Computed values

hybrid DFT (HSE06) predicts that Ag on Ga's site in GaAl7N8 (Cm) (an ordered alloy) has a distance between Ag and its nearest neighbor N in the -2 charge state of 2.21 Å and a displacement of Ag from the lattice site in charge state -2 of 0.10 Å.